First-principles data

Compound  Case  Functional  Remark  Result
gaseous MoO3  name: molybdenum trioxide  G0W0@ωB97X-D3(BJ)//ωB97X-D3(BJ)  not checked against measurements  binding energy of occupied level 1 (counted from the highest, with levels of like energy grouped) 11.6 eV; binding energy of occupied level 2 (counted from the highest, with levels of like energy grouped) 12.0 eV; binding energy of occupied level 3 (counted from the highest, with levels of like energy grouped) 14.2 eV; binding energy of occupied level 4 (counted from the highest, with levels of like energy grouped) 15.0 eV; binding energy of occupied level 5 (counted from the highest, with levels of like energy grouped) 28.2 eV; binding energy of occupied level 6 (counted from the highest, with levels of like energy grouped) 28.8 eV
gaseous Ge(SiH3)  name: (silyl)germanium  G0W0@ωB97X-D3(BJ)//ωB97X-D3(BJ)  not checked against measurements  binding energy of occupied level 1 (counted from the highest, with levels of like energy grouped) 7.7 eV; binding energy of occupied level 2 (counted from the highest, with levels of like energy grouped) 8.8 eV; binding energy of occupied level 3 (counted from the highest, with levels of like energy grouped) 9.2 eV; binding energy of occupied level 4 (counted from the highest, with levels of like energy grouped) 12.5 eV; binding energy of occupied level 5 (counted from the highest, with levels of like energy grouped) 14.8 eV; binding energy of occupied level 6 (counted from the highest, with levels of like energy grouped) 15.6 eV
gaseous FeI(CO)2  name: dicarbonyliodoiron  G0W0@ωB97X-D3(BJ)//ωB97X-D3(BJ)  not checked against measurements  binding energy of occupied level 1 (counted from the highest, with levels of like energy grouped) 8.0 eV; binding energy of occupied level 2 (counted from the highest, with levels of like energy grouped) 8.3 eV; binding energy of occupied level 3 (counted from the highest, with levels of like energy grouped) 8.5 eV; binding energy of occupied level 4 (counted from the highest, with levels of like energy grouped) 8.9 eV; binding energy of occupied level 5 (counted from the highest, with levels of like energy grouped) 9.1 eV; binding energy of occupied level 6 (counted from the highest, with levels of like energy grouped) 9.3 eV
gaseous Mo(NMe2)3  name: tris(dimethylamido)molybdenum  G0W0@ωB97X-D3(BJ)//ωB97X-D3(BJ)  not checked against measurements  binding energy of occupied level 1 (counted from the highest, with levels of like energy grouped) 7.3 eV; binding energy of occupied level 2 (counted from the highest, with levels of like energy grouped) 7.4 eV; binding energy of occupied level 3 (counted from the highest, with levels of like energy grouped) 7.5 eV; binding energy of occupied level 4 (counted from the highest, with levels of like energy grouped) 7.7 eV; binding energy of occupied level 5 (counted from the highest, with levels of like energy grouped) 8.4 eV; binding energy of occupied level 6 (counted from the highest, with levels of like energy grouped) 11.1 eV
gaseous Nb(OEt)4  name: tetraethoxoniobium  G0W0@ωB97X-D3(BJ)//ωB97X-D3(BJ)  not checked against measurements  binding energy of occupied level 1 (counted from the highest, with levels of like energy grouped) 6.1 eV; binding energy of occupied level 2 (counted from the highest, with levels of like energy grouped) 9.9 eV; binding energy of occupied level 3 (counted from the highest, with levels of like energy grouped) 10.1 eV; binding energy of occupied level 4 (counted from the highest, with levels of like energy grouped) 10.3 eV; binding energy of occupied level 5 (counted from the highest, with levels of like energy grouped) 10.6 eV; binding energy of occupied level 6 (counted from the highest, with levels of like energy grouped) 10.9 eV
gaseous GaClI2  name: chlorodiiodogallium  G0W0@ωB97X-D3(BJ)//ωB97X-D3(BJ)  -  binding energy of occupied level 1 (counted from the highest, with levels of like energy grouped) 10.1 eV
gaseous PhNMe2  name: N,N-dimethylaniline  G0W0@ωB97X-D3(BJ)//ωB97X-D3(BJ)  -  binding energy of occupied level 1 (counted from the highest, with levels of like energy grouped) 7.4 eV; binding energy of occupied level 2 (counted from the highest, with levels of like energy grouped) 9.0 eV; binding energy of occupied level 3 (counted from the highest, with levels of like energy grouped) 10.2 eV; binding energy of occupied level 4 (counted from the highest, with levels of like energy grouped) 11.8 eV; binding energy of occupied level 5 (counted from the highest, with levels of like energy grouped) 12.4 eV; binding energy of occupied level 6 (counted from the highest, with levels of like energy grouped) 12.4 eV
gaseous SiMe3(CF3)  name: trimethyl(trifluoromethyl)silane  G0W0@ωB97X-D3(BJ)//ωB97X-D3(BJ)  -  binding energy of occupied level 1 (counted from the highest, with levels of like energy grouped) 11.6 eV; binding energy of occupied level 2 (counted from the highest, with levels of like energy grouped) 11.6 eV; binding energy of occupied level 3 (counted from the highest, with levels of like energy grouped) 14.1 eV; binding energy of occupied level 4 (counted from the highest, with levels of like energy grouped) 14.4 eV; binding energy of occupied level 5 (counted from the highest, with levels of like energy grouped) 14.7 eV; binding energy of occupied level 6 (counted from the highest, with levels of like energy grouped) 14.8 eV
gaseous Mg(vinyl)2  name: divinylmagnesium  G0W0@ωB97X-D3(BJ)//ωB97X-D3(BJ)  -  binding energy of occupied level 1 (counted from the highest, with levels of like energy grouped) 9.3 eV
gaseous AlCl(NH2)2  name: diamidochloroaluminium  G0W0@ωB97X-D3(BJ)//ωB97X-D3(BJ)  -  binding energy of occupied level 1 (counted from the highest, with levels of like energy grouped) 9.9 eV
gaseous CoCp(NH3)  name: ammine(cyclopentadienyl)cobalt  G0W0@ωB97X-D3(BJ)//ωB97X-D3(BJ)  not checked against measurements  binding energy of occupied level 1 (counted from the highest, with levels of like energy grouped) 5.8 eV; binding energy of occupied level 2 (counted from the highest, with levels of like energy grouped) 6.3 eV; binding energy of occupied level 3 (counted from the highest, with levels of like energy grouped) 6.5 eV; binding energy of occupied level 4 (counted from the highest, with levels of like energy grouped) 7.3 eV; binding energy of occupied level 5 (counted from the highest, with levels of like energy grouped) 7.5 eV; binding energy of occupied level 6 (counted from the highest, with levels of like energy grouped) 7.9 eV
gaseous MgClBr  name: bromochloromagnesium  G0W0@ωB97X-D3(BJ)//ωB97X-D3(BJ)  -  binding energy of occupied level 1 (counted from the highest, with levels of like energy grouped) 11.0 eV
gaseous Ni(O)H  name: hydridooxonickel  G0W0@ωB97X-D3(BJ)//ωB97X-D3(BJ)  not checked against measurements; a ground state's spin is unsure  binding energy of occupied level 1 (counted from the highest, with levels of like energy grouped) 11.1 eV; binding energy of occupied level 2 (counted from the highest, with levels of like energy grouped) 11.1 eV; binding energy of occupied level 3 (counted from the highest, with levels of like energy grouped) 11.7 eV; binding energy of occupied level 4 (counted from the highest, with levels of like energy grouped) 11.7 eV; binding energy of occupied level 5 (counted from the highest, with levels of like energy grouped) 11.8 eV; binding energy of occupied level 6 (counted from the highest, with levels of like energy grouped) 12.4 eV
gaseous MoCpCl(CO)3  name: tricarbonylchloro(cyclopentadienyl)molybdenum  G0W0@ωB97X-D3(BJ)//ωB97X-D3(BJ)  not checked against measurements  binding energy of occupied level 1 (counted from the highest, with levels of like energy grouped) 7.9 eV; binding energy of occupied level 2 (counted from the highest, with levels of like energy grouped) 8.1 eV; binding energy of occupied level 3 (counted from the highest, with levels of like energy grouped) 9.8 eV; binding energy of occupied level 4 (counted from the highest, with levels of like energy grouped) 10.1 eV; binding energy of occupied level 5 (counted from the highest, with levels of like energy grouped) 10.5 eV; binding energy of occupied level 6 (counted from the highest, with levels of like energy grouped) 10.8 eV
gaseous SOF  name: fluorooxosulfur  G0W0@ωB97X-D3(BJ)//ωB97X-D3(BJ)  not checked against measurements  binding energy of occupied level 1 (counted from the highest, with levels of like energy grouped) 10.1 eV; binding energy of occupied level 2 (counted from the highest, with levels of like energy grouped) 13.1 eV; binding energy of occupied level 3 (counted from the highest, with levels of like energy grouped) 13.5 eV; binding energy of occupied level 4 (counted from the highest, with levels of like energy grouped) 14.0 eV; binding energy of occupied level 5 (counted from the highest, with levels of like energy grouped) 14.7 eV; binding energy of occupied level 6 (counted from the highest, with levels of like energy grouped) 15.1 eV
gaseous CdMe2  name: dimethylcadmium  G0W0@ωB97X-D3(BJ)//ωB97X-D3(BJ)  -  binding energy of occupied level 1 (counted from the highest, with levels of like energy grouped) 9.1 eV
gaseous Sn(OMe)  name: methoxotin  G0W0@ωB97X-D3(BJ)//ωB97X-D3(BJ)  not checked against measurements  binding energy of occupied level 1 (counted from the highest, with levels of like energy grouped) 6.8 eV; binding energy of occupied level 2 (counted from the highest, with levels of like energy grouped) 10.1 eV; binding energy of occupied level 3 (counted from the highest, with levels of like energy grouped) 10.3 eV; binding energy of occupied level 4 (counted from the highest, with levels of like energy grouped) 12.1 eV; binding energy of occupied level 5 (counted from the highest, with levels of like energy grouped) 12.7 eV; binding energy of occupied level 6 (counted from the highest, with levels of like energy grouped) 14.9 eV
gaseous c-Si5H10  name: cyclopentasilane  G0W0@ωB97X-D3(BJ)//ωB97X-D3(BJ)  -  binding energy of occupied level 1 (counted from the highest, with levels of like energy grouped) 9.6 eV; binding energy of occupied level 2 (counted from the highest, with levels of like energy grouped) 9.8 eV; binding energy of occupied level 3 (counted from the highest, with levels of like energy grouped) 10.6 eV; binding energy of occupied level 4 (counted from the highest, with levels of like energy grouped) 11.9 eV; binding energy of occupied level 5 (counted from the highest, with levels of like energy grouped) 12.6 eV; binding energy of occupied level 6 (counted from the highest, with levels of like energy grouped) 12.9 eV
gaseous Mo(C2H4)  name: (ethylene)molybdenum  G0W0@ωB97X-D3(BJ)//ωB97X-D3(BJ)  not checked against measurements  binding energy of occupied level 1 (counted from the highest, with levels of like energy grouped) 7.0 eV; binding energy of occupied level 2 (counted from the highest, with levels of like energy grouped) 7.2 eV; binding energy of occupied level 3 (counted from the highest, with levels of like energy grouped) 7.6 eV; binding energy of occupied level 4 (counted from the highest, with levels of like energy grouped) 8.2 eV; binding energy of occupied level 5 (counted from the highest, with levels of like energy grouped) 9.6 eV; binding energy of occupied level 6 (counted from the highest, with levels of like energy grouped) 12.1 eV
gaseous MgCl(SH)  name: chloro(sulfanyl)magnesium  G0W0@ωB97X-D3(BJ)//ωB97X-D3(BJ)  -  binding energy of occupied level 1 (counted from the highest, with levels of like energy grouped) 9.9 eV
gaseous Ga(hfac)  name: (hexafluoroacetylacetonato)gallium  G0W0@ωB97X-D3(BJ)//ωB97X-D3(BJ)  -  binding energy of occupied level 1 (counted from the highest, with levels of like energy grouped) 9.8 eV
gaseous Ge(allyl)2  name: bis(allyl)germanium  G0W0@ωB97X-D3(BJ)//ωB97X-D3(BJ)  -  binding energy of occupied level 1 (counted from the highest, with levels of like energy grouped) 8.0 eV; binding energy of occupied level 2 (counted from the highest, with levels of like energy grouped) 9.1 eV; binding energy of occupied level 3 (counted from the highest, with levels of like energy grouped) 9.7 eV; binding energy of occupied level 4 (counted from the highest, with levels of like energy grouped) 11.2 eV; binding energy of occupied level 5 (counted from the highest, with levels of like energy grouped) 12.4 eV; binding energy of occupied level 6 (counted from the highest, with levels of like energy grouped) 13.3 eV
gaseous SiCl2(NCMe)  name: (acetonitrile)dichlorosilicon  G0W0@ωB97X-D3(BJ)//ωB97X-D3(BJ)  -  binding energy of occupied level 1 (counted from the highest, with levels of like energy grouped) 8.4 eV; binding energy of occupied level 2 (counted from the highest, with levels of like energy grouped) 10.5 eV; binding energy of occupied level 3 (counted from the highest, with levels of like energy grouped) 11.0 eV; binding energy of occupied level 4 (counted from the highest, with levels of like energy grouped) 11.2 eV; binding energy of occupied level 5 (counted from the highest, with levels of like energy grouped) 11.8 eV; binding energy of occupied level 6 (counted from the highest, with levels of like energy grouped) 12.7 eV
gaseous GaMe(SMe)  name: (methanethiolato)(methyl)gallium  G0W0@ωB97X-D3(BJ)//ωB97X-D3(BJ)  not checked against measurements  binding energy of occupied level 1 (counted from the highest, with levels of like energy grouped) 7.5 eV; binding energy of occupied level 2 (counted from the highest, with levels of like energy grouped) 9.1 eV; binding energy of occupied level 3 (counted from the highest, with levels of like energy grouped) 9.7 eV; binding energy of occupied level 4 (counted from the highest, with levels of like energy grouped) 10.3 eV; binding energy of occupied level 5 (counted from the highest, with levels of like energy grouped) 11.7 eV; binding energy of occupied level 6 (counted from the highest, with levels of like energy grouped) 12.1 eV
gaseous Zn(NiPr2)  name: (diisopropylamido)zinc  G0W0@ωB97X-D3(BJ)//ωB97X-D3(BJ)  not checked against measurements  binding energy of occupied level 1 (counted from the highest, with levels of like energy grouped) 7.5 eV; binding energy of occupied level 2 (counted from the highest, with levels of like energy grouped) 7.6 eV; binding energy of occupied level 3 (counted from the highest, with levels of like energy grouped) 10.6 eV; binding energy of occupied level 4 (counted from the highest, with levels of like energy grouped) 11.1 eV; binding energy of occupied level 5 (counted from the highest, with levels of like energy grouped) 11.7 eV; binding energy of occupied level 6 (counted from the highest, with levels of like energy grouped) 12.0 eV
gaseous VO(NH2)2  name: diamidooxovanadium  G0W0@ωB97X-D3(BJ)//ωB97X-D3(BJ)  not checked against measurements  binding energy of occupied level 1 (counted from the highest, with levels of like energy grouped) 8.5 eV; binding energy of occupied level 2 (counted from the highest, with levels of like energy grouped) 10.1 eV; binding energy of occupied level 3 (counted from the highest, with levels of like energy grouped) 10.4 eV; binding energy of occupied level 4 (counted from the highest, with levels of like energy grouped) 11.7 eV; binding energy of occupied level 5 (counted from the highest, with levels of like energy grouped) 12.2 eV; binding energy of occupied level 6 (counted from the highest, with levels of like energy grouped) 12.3 eV
gaseous Ni(OH)(acac)  name: (acetylacetonato)(hydroxo)nickel  G0W0@ωB97X-D3(BJ)//ωB97X-D3(BJ)  not checked against measurements  binding energy of occupied level 1 (counted from the highest, with levels of like energy grouped) 9.1 eV; binding energy of occupied level 2 (counted from the highest, with levels of like energy grouped) 9.1 eV; binding energy of occupied level 3 (counted from the highest, with levels of like energy grouped) 9.4 eV; binding energy of occupied level 4 (counted from the highest, with levels of like energy grouped) 10.4 eV; binding energy of occupied level 5 (counted from the highest, with levels of like energy grouped) 10.4 eV; binding energy of occupied level 6 (counted from the highest, with levels of like energy grouped) 10.5 eV
gaseous TeH  name: tellurium monohydride  G0W0@ωB97X-D3(BJ)//ωB97X-D3(BJ)  not checked against measurements  binding energy of occupied level 1 (counted from the highest, with levels of like energy grouped) 8.6 eV; binding energy of occupied level 2 (counted from the highest, with levels of like energy grouped) 9.0 eV; binding energy of occupied level 3 (counted from the highest, with levels of like energy grouped) 10.1 eV; binding energy of occupied level 4 (counted from the highest, with levels of like energy grouped) 12.4 eV; binding energy of occupied level 5 (counted from the highest, with levels of like energy grouped) 12.8 eV; binding energy of occupied level 6 (counted from the highest, with levels of like energy grouped) 19.2 eV
gaseous LuS  name: lutetium monosulfide  G0W0@ωB97X-D3(BJ)//ωB97X-D3(BJ)  not checked against measurements  binding energy of occupied level 1 (counted from the highest, with levels of like energy grouped) 7.1 eV; binding energy of occupied level 2 (counted from the highest, with levels of like energy grouped) 8.4 eV; binding energy of occupied level 3 (counted from the highest, with levels of like energy grouped) 8.8 eV; binding energy of occupied level 4 (counted from the highest, with levels of like energy grouped) 9.2 eV; binding energy of occupied level 5 (counted from the highest, with levels of like energy grouped) 16.4 eV; binding energy of occupied level 6 (counted from the highest, with levels of like energy grouped) 16.7 eV
gaseous V(NCO)4  name: tetrakis(isocyanato)vanadium  G0W0@ωB97X-D3(BJ)//ωB97X-D3(BJ)  not checked against measurements  binding energy of occupied level 1 (counted from the highest, with levels of like energy grouped) 9.4 eV; binding energy of occupied level 2 (counted from the highest, with levels of like energy grouped) 11.2 eV; binding energy of occupied level 3 (counted from the highest, with levels of like energy grouped) 12.1 eV; binding energy of occupied level 4 (counted from the highest, with levels of like energy grouped) 12.3 eV; binding energy of occupied level 5 (counted from the highest, with levels of like energy grouped) 12.6 eV; binding energy of occupied level 6 (counted from the highest, with levels of like energy grouped) 13.0 eV
gaseous ZnCl2(AsH3)  name: (arsine)dichlorozinc  G0W0@ωB97X-D3(BJ)//ωB97X-D3(BJ)  -  binding energy of occupied level 1 (counted from the highest, with levels of like energy grouped) 10.6 eV
gaseous Cu(NH2)(acac)  name: (acetylacetonato)(amido)copper  G0W0@ωB97X-D3(BJ)//ωB97X-D3(BJ)  not checked against measurements  binding energy of occupied level 1 (counted from the highest, with levels of like energy grouped) 8.7 eV; binding energy of occupied level 2 (counted from the highest, with levels of like energy grouped) 8.8 eV; binding energy of occupied level 3 (counted from the highest, with levels of like energy grouped) 8.8 eV; binding energy of occupied level 4 (counted from the highest, with levels of like energy grouped) 10.0 eV; binding energy of occupied level 5 (counted from the highest, with levels of like energy grouped) 10.0 eV; binding energy of occupied level 6 (counted from the highest, with levels of like energy grouped) 10.3 eV